Simulation summary

* LaCaAsSe (R3m, #160): PBEsol Debye temperature from elastic constants 288.7 K
* Sc5NO5 (C2/m), neutral O vacancy (site 3 of 3), 33-atom cell: r2SCAN mean radial displacement of the defect's first coordination shell (positive outward) 0.035 Å, maximum atomic displacement in the host lattice 0.073 Å
* Pu2Pt2In (P4/mbm): OFR2 (remark: not the ground state) calculated energy band gap 0.00 eV
* Rb2NaMnH6 (P-3m1), (11-20) surface, 5.9 Å film: rev-vdW-DF2 net magnetic moment μ 0.20 μB/atom
* TaMnRh6 (P4/mmm): r2SCAN density of electronic states g(E) within roughly 0.4 eV on either side of the Fermi level 0.895 states/eV per atom, spin polarization P close to the Fermi level 13.92 %, maximum local spin moment 3.867 μB
* RuIr2Co (Cm): HSE06 (remark: doubtful: it includes the strain energy of another functional's geometry) E_form -0.01 eV per atom
* strontium thioaluminate (SrAl2S4) (I422, #97): HSE06 unit cell dimension a 7.499 Å, cell length c 5.886 Å, ρ 2.708 g/cm3, mean nearest-neighbor separation 2.387 Å, average nearest-neighbor distance around Al (CN = 4) 2.255 Å
* (11-20)-oriented Al4AgYGe2 surface (R-3m, #166), 8.4 Å film: r2SCAN mean nearest-neighbor separation 2.593 Å, height difference between the highest and lowest nuclei in the film 6.573 Å, shortest interatomic distance d_min 2.506 Å
* HgIr3La2 (R-3m, #166): PBEsol density of electronic states g(E) within roughly 0.4 eV on either side of the Fermi level 0.724 states/eV per atom, max. Γ phonon freq. (computed cell) 213.2 cm^-1
* CuAgF6 (R-3, #148): r2SCAN+rVV10 calculated max. energy gap near EF 1.069 eV, calculated highest occupied to lowest unoccupied eigenvalue gap 1.069 eV
* L12 CuAu3, vanadium atom occupying an Au lattice site, 1 in 24: r2SCAN+rVV10 (remark: doubtful: it includes the strain energy of another functional's geometry) energy of substitution 0.06 eV
* trilithium arsenide (Li3As) (P63/mmc, #194), neutral native Li interstitial, 24-atom cell: TPSS calculated highest occupied to lowest unoccupied eigenvalue gap 0.000 eV